PET-OMat-S (machine-learned potential) run on In3PSb2 (#119) (remark: doubtful: the cell and its end members may not have kept one structure) finished: alloy formation enthalpy from the F-43m parent compounds InSb and InP = 37.27 meV/atom